Simulation summary

Task: estimate the r2SCAN meta-GGA result for the Rh–W antisite pair in Rh₃W (P6₃/mmc) (charge: 0).
Answer: energy to exchange two nearby atoms 1.32 eV